First-principles data

crystal  symmetry  functional  ΔHf [eV atom⁻¹]
orthorhombic Si₄ON₄  Pmc2₁  r²SCAN  -1.45